Computed values

Hf₂TiCrN₄ (#164), (1,1) superlattice
functional: PET-OMat-S (machine-learned potential)
arithmetic mean of the Voigt and Reuss shear moduli: 128.1 GPa
E_VRH: 323.3 GPa
elastic stiffness coefficient c11: 384.4 GPa
elastic stiffness coefficient c12: 89.05 GPa
elastic stiffness coefficient c13: 158.8 GPa
elastic stiffness coefficient c33: 500.2 GPa